First-principles data

compound	case	method	remark	A_iso(⁵¹V) [MHz]	A_dip(⁵¹V) (A∥ = A_iso + 2A_dip) [MHz]
m-HfO2	vanadium-for-hafnium substitution, charge -1, spin 1, about C1 symmetry, nucleus: V with 7 O at 2.02 to 2.30 Å, part of the defect and with the most spin	r²SCAN on HSE06 geometries	transition-metal guests' couplings missed their lab check; the orbital term is left out, and may be large	-113	21.1